First-principles data

Q: What does PBE give for a (100)-oriented ordered In0.8Ga0.2P surface (#44) (slab thickness = 8.2 Å)?
A: The valence band maximum below the vacuum level is 5.1 eV.

Task: estimate the r²SCAN result for a 2D sheet of HfZrPtS6.
Answer: highest Γ-point phonon frequency of the simulation cell 335.8 1/cm

Q: What does PBE give for molybdenum mononitride (MoN) (#194)?
A: The lattice parameter a is 2.859 Å, the cell length c is 11.40 Å, the volumetric mass density is 9.050 g/cc, the ⟨d_NN⟩ is 2.165 Å and the shortest interatomic distance d_min is 2.148 Å.
Experiment gives MoN (phase not stated) a density of 9180 kg/m³.

Task: estimate the PBE result for the (001) surface of SnGe2O6 (C2/c) (5.3 Å film).
Answer: electron affinity 5.6 eV

Q: What does PBE0@PBE give for a (11-20)-oriented slab of cesium magnesium trichloride (CsMgCl3) (thickness t ≈ 7 Å (ordered-cell indices), H substitution at the outermost Cl sites)?
A: The valence band maximum below the vacuum level is 6.6 eV.

Task: estimate the rev-vdW-DF2 result for a 2D sheet of ordered MoS0.5Te1.5 (#26) (2 layers thick).
Answer: ⟨d_NN⟩ 2.570 Å, distance between the outermost atomic planes 10.76 Å and mean interlayer spacing ⟨d⟩ 6.989 Å

Task: estimate the PBEsol result for Al substituting for Si (site 2 of 7) in Ge5Si7 (#8) (4.76% Al doping).
Answer: lattice parameter a 13.01 Å, lattice parameter b 3.920 Å, cell length c 11.13 Å, average distance from the dopant site to its 4 nearest neighbors 2.439 Å and atomic volume change ΔΩ/Ω_0 0.669 %

Task: estimate the HSE06 result for Sb4Se2STe3 (#12) (remark: doubtful: it includes the strain energy of another functional's geometry).
Answer: Sb4Se3Te3–Sb4S3Te3 mixing energy (P-1 endmembers as reference) 2.928 meV/atom